Calculated properties

With HSE, we obtain for Y on Zr's site next to interstitial H in monoclinic ZrO2 [P21/c] (charge -1, spin 1/2, about C1 symmetry, nucleus: Zr with 7 O at 2.03 to 2.29 Å, 3.32 Å from the atom with the most spin) (remark: hardly checked against measurements for such a metal; this charge is never the stable one; much of the isotropic part may be the PAW potential's error; the isotropic part is numerically unsure by about 3 MHz; the orbital term is left out, and may be large; the isotropic part lacks core polarization) a ⁹¹Zr isotropic hyperfine coupling constant of 8.86 MHz.